Computed values

ωB97M-V/SMD//B3LYP-D4 with no outer waters and a literature proton hydration energy predicts that the aqueous half-reaction [Ti(OH)4(H2O)2] + e⁻ ⇌ [Ti(OH)4(H2O)]⁻ + H2O (remark: this method missed its lab check; the method's mean absolute error on like measurements is 0.49 V) has a standard electrode potential relative to the standard hydrogen electrode (SHE) of -0.86 V.
LC-ωPBE-D3(BJ)/SMD//B3LYP-D4 with no outer waters gives the aqueous half-reaction [RuOF4(H2O)] + 2 H⁺ + 2 e⁻ ⇌ [RuF4(H2O)2] (remark: the same calculation in ωB97M-V/SMD missed its lab check; the method's mean absolute error on like measurements is 0.44 V) a standard electrode potential relative to the standard hydrogen electrode (SHE) of 2.02 V.
ωB97M-V/SMD//B3LYP-D4 with 12 explicit outer waters predicts that the aqueous half-reaction [MoOF4(H2O)]⁻ + H⁺ + e⁻ ⇌ [MoF4(OH)(H2O)]⁻ (remark: the method's mean absolute error on like measurements is 0.19 V) has a standard electrode potential relative to the standard hydrogen electrode (SHE) of -0.21 V.
PBE0-D3(BJ)/SMD//B3LYP-D4 with no outer waters gives the half-reaction [TeO(OH)$_{5}$]⁻(aq) + 2 H⁺(aq) + 2 e⁻ → [TeO$_{2}$(OH)]⁻(aq) + 3 H$_{2}$O (remark: the same calculation in ωB97M-V/SMD missed its lab check; the method's mean absolute error on like measurements is 0.38 V) a standard electrode potential relative to the standard hydrogen electrode (SHE) of 1.04 V.
r2SCAN-D4/SMD//B3LYP-D4 with 12 explicit outer waters predicts that the aqueous half-reaction [WO3(OH)]⁻ + 2 H2O + e⁻ ⇌ [WO(OH)5]²⁻ (remark: the method's mean absolute error on like measurements is 0.30 V) has a standard electrode potential relative to the standard hydrogen electrode (SHE) of -1.41 V.
r2SCAN-D4/SMD//B3LYP-D4 with 12 explicit outer waters gives the aqueous half-reaction [MoO2F3(H2O)]⁻ + H⁺ + e⁻ ⇌ [MoOF3(OH)(H2O)]⁻ (remark: the method's mean absolute error on like measurements is 0.30 V) a standard electrode potential relative to the standard hydrogen electrode (SHE) of -0.17 V.
ωB97M-V/C-PCM//B3LYP-D4 with no outer waters and a literature proton hydration energy gives the aqueous half-reaction [Cu(NO3)(H2O)5]⁺ + e⁻ ⇌ [Cu(NO3)(H2O)3] + 2 H2O (ligand, in any protonation state: nitrate) (remark: the same calculation in ωB97M-V/SMD missed its lab check) a standard electrode potential relative to the standard hydrogen electrode (SHE) of 0.78 V.
ωB97M-V/SMD//B3LYP-D4 with 12 explicit outer waters predicts that the aqueous half-reaction [Ir(NH3)(H2O)5]⁴⁺ + e⁻ ⇌ [Ir(NH3)(H2O)5]³⁺ (remark: the method's mean absolute error on like measurements is 0.19 V) has a standard electrode potential relative to the standard hydrogen electrode (SHE) of 1.92 V.